With r2SCAN, we obtain for Mg4Rh2Cu in R-3m a maximum ρλ over the transport axes of 17.6 ×10⁻¹⁶ Ω m².

Calculations on Ag7MgSb2Zn2 in Cmmm, #65 with r2SCAN yield a maximum ρλ over the transport axes of 18.7 ×10⁻¹⁶ Ω m².